Simulation summary

Q: What does r2SCAN-D4//PBE0-D3(BJ) give for the gas-phase reaction [InCl2(OtBu)]2 → 2 InCl2(OtBu) (remark: not checked against measurements)?
A: The dissociation enthalpy at 298 K is 251.9 kJ mol⁻¹.

Task: estimate the ωB97M-V//PBE0-D3(BJ) result for the gas-phase reaction [ZrPh4]2 → 2 ZrPh4 (remark: not checked against measurements).
Answer: dissociation enthalpy at 298 K 103.7 kJ mol⁻¹, free energy change ΔG for the reaction at 298 K, 1 bar 24 kJ mol⁻¹, free energy change ΔG for the reaction at 500 K, 1 bar -30 kJ mol⁻¹ and free energy change ΔG for the reaction at 700 K, 1 bar -83 kJ mol⁻¹